Calculated properties

near-interface V_N, Si$_{3}$N$_{4}$ on the polar faces of GaN (4.0 Å deep in a-Si$_{3}$N$_{4}$ on N-face GaN (000-1), interface 2, 3 Si neighbours) was studied in DFT-HSE06 (remark: one site in one model; this method missed its lab check), where its a$_{iso}$ (29Si, atom with the most spin, q = +2) equals -859.8 MHz. Within DFT (LDA), Pca2₁ ZrO$_{2}$ with 3.12% La on cation sites and 1.56% F on anion sites (0 GPa, Zr$_{31}$LaO$_{63}$F quasirandom supercell, single configuration, single domain, 1-axis on the long axis, 3-axis on the polarization vector as defined from cubic fluorite) (remark: not checked against measurements) is found to have a piezoelectric charge constant d33 of -3.8 pm/V, a piezoelectric charge constant d31 of -0.9 pm/V, a piezoelectric charge constant d32 of -2.6 pm/V, a piezoelectric charge constant d15 of -2.1 pm/V, a piezoelectric charge constant d24 of 9.3 pm/V and an effective piezoelectric coefficient d33,f of a clamped film along c of -5.04 pm/V.